When the reaction Si-O + NH3 → Si-NH2 + H-O of one molecule with one Si-O bond in compacted amorphous SiO2 (at the TS of a reactive Si–O bond of 1.63 Å, one chosen for a low product, attacked Si bound to 4 O, leaving O bound to 2 Si, angle 138° to the bond) is calculated with r2SCAN+rVV10 (remark: the glass is a bond-switching model), the Bader charge of the attacked Si is 3.23 e, the Bader charge of the leaving O is -1.54 e, the Bader charge of the molecule's N is -1.54 e and the Bader charge of the transferred H is 0.52 e.
We ran PW6B95-D3(BJ)//ωB97X-D3(BJ) on the gas-phase reaction WO(OH)3F + H2O → WO(OH)4 + HF (remark: the same calculation in ωB97M-V missed its lab check on transition metals' reaction enthalpies) and found that its reaction enthalpy at 298 K is 47.0 kJ/mol.
When O-vacancy defect in a-In-Sn-Zn-O of metal composition In:Sn:Zn = 3:1:2 (atomic) (mean of the values at the individual sites) is calculated with DD-PBE0 (remark: a learned potential made the glass; not checked against measurements), the lowest single-hop barrier (charge +2, the vacancy moves) is 0.66 eV.
We ran PBEsol on HSE06 geometries on a zirconium–zinc defect pair (Zr_Al–Zn_Al) in w-AlN (net charge +1, electron spin 1/2, roughly Cs local symmetry) and found that its net spin on all the Al atoms is 0.02 electrons, its net spin on all the N atoms is 0.91 electrons, its net spin on all the Zn atoms is 0.06 electrons and its net spin on all the Zr atoms is 0.01 electrons.